Calculated properties

formula	system	method	remark	energetically favored charge state with E_F at the VBM of silicon [e]	stable defect charge at the n-type limit of the Si gap (E_F = E_CBM) [e]
Si(001)/SiO2 system	Si dangling bond (backed by three Si, a model of the Pb1 centre) near the interface, in the silicon, 0.7 Å away from interface 2	HSE06	one site in one model; shallow levels aren't counted	0.00	-1